{"formula": "interstitial H in a non-crystalline In-Ga-Zn mixed oxide (In:Ga:Zn = 1:3:2 by moles of metal)", "case": "site-averaged value", "xc": "HSE06", "remark": "a learned potential made the glass; not checked against measurements; some of its traps are shallow in r2SCAN, and may ionise in a larger cell", "E_rel of OH next to two trapped electrons (charge -1, hydride taken as zero) [eV]": -0.37}
{"formula": "Cl substituting for Al at the coincidence interface of RuAl(110) with Ti-terminated TiN(111)", "case": "solute coverage 1 atom per 1.64 nm², 13:21 coincidence cell, 11.3° rotation, TiN strained 1.7% and -1.2%", "xc": "r²SCAN", "remark": "not checked against measurements; an idealized interface, with no sites tried inside the TiN", "lowest segregation energy, referenced to a substitutional site in bulk RuAl (negative values favour segregation) [eV]": -1.50}